## AgAuO2 (Pmmm)
DFT-LDA results
volume: 14.2 Å³/atom

## Hf2TaAlC4 (Pmmm)
r²SCAN+SOC results
volume: 11.5 Å³/atom

## Sr3OTe2 (P-3m1)
TM results
volume: 29.2 Å³/atom

## Rb2CaThO4 (P2/m), +3.6% biaxial strain in the (010) plane
DFT (r2SCAN) results
volume: 19.5 Å³/atom

## Ti4Pd3PtGe4 (P-43m)
hybrid DFT (HSE06) results
volume: 17.2 Å³/atom

## MoBiAs (Cmc2_1)
PET-MAD-S 1.6 (machine-learned potential) results
volume: 21.0 Å³/atom

## ScZrTaO6 (P4_2nm), +1.2% biaxial strain in the (001) plane
DFT (r2SCAN) results
volume: 12.4 Å³/atom

## Co4Hf3Ga (Im-3m)
hybrid DFT (HSE06) results
volume: 15.4 Å³/atom